{"formula": "hexagonal ScP", "sg": "P6_3/mmc, No. 194", "xc": "r2SCAN meta-GGA", "Im ε_inter at ħω = 0.5 eV": 4.4, "Im ε_inter at ħω = 0.75 eV": 1.9, "Im ε_inter at ħω = 1 eV": 10, "Im ε_inter at ħω = 1.25 eV": 13, "Im ε_inter at ħω = 1.5 eV": 12, "Im ε_inter at ħω = 2 eV": 13}
{"formula": "LaAu4Ge2", "sg": "Cmmm", "xc": "r2SCAN meta-GGA", "optical reflectivity R at 450 nm [%]": 51, "optical reflectivity R at 550 nm [%]": 56, "optical reflectivity R at 633 nm [%]": 55, "optical reflectivity R at 650 nm [%]": 56}
{"formula": "orthorhombic MnS2O4As2F12", "sg": "Fdd2, No. 43", "xc": "r2SCAN+U shifted to the HSE06 gap", "static index of refraction (electronic only)": 1.50, "ε∞": 2.25, "n at 589 nm": 1.51, "long-wavelength Δn": 0.056, "birefringence Δn at 589 nm": 0.062, "V-number": 47}
{"formula": "tetragonal Tl4GeBr6", "sg": "P4/mnc, No. 128", "xc": "r2SCAN+rVV10", "EFG Vzz (Tl) [×10²¹ V/m²]": -4.27, "quadrupole asymmetry parameter for thallium": 0.48, "EFG Vzz (Ge) [×10²¹ V/m²]": -3.48, "quadrupole asymmetry parameter for germanium": 0.00, "Ge NQCC (absolute value) [MHz]": 16.5, "highest nuclear quadrupole resonance frequency of germanium [MHz]": 2.75}
{"formula": "triclinic C14H12ClNO2", "sg": "P-1, No. 2", "xc": "r2SCAN+rVV10", "splitting of the top two valence bands [eV]": 0.02}
{"formula": "inverse perovskite SnSr3O", "xc": "r2SCAN+rVV10", "EFG Vzz (Sr) [×10²¹ V/m²]": -6.78, "quadrupole asymmetry parameter for strontium": 0.00, "Sr NQCC (absolute value) [MHz]": 50.0, "highest nuclear quadrupole resonance frequency of strontium [MHz]": 8.33, "EFG Vzz (Sn) [×10²¹ V/m²]": 0.00, "EFG Vzz (O) [×10²¹ V/m²]": 0.00}
{"formula": "orthorhombic Ni5Sc6Ge", "sg": "Cmmm, No. 65", "xc": "r2SCAN meta-GGA", "ħω_p [eV]": 4.32, "r.m.s. Fermi speed [×10⁵ m/s]": 4.18, "electrical resistivity times electron MFP [×10⁻¹⁶ Ω m²]": 11.8, "lowest free-carrier plasma energy [eV]": 4.17, "maximum plasma frequency [eV]": 4.43, "resistivity × MFP along the best axis [×10⁻¹⁶ Ω m²]": 11.1}
{"formula": "trigonal NiLaI", "sg": "P-3m1, No. 164", "xc": "r2SCAN+rVV10 shifted to the HSE06 gap", "ordinary-ray index of refraction at a wavelength of 589 nm": 1.86, "index of refraction for c-polarized light (589 nm)": 3.48}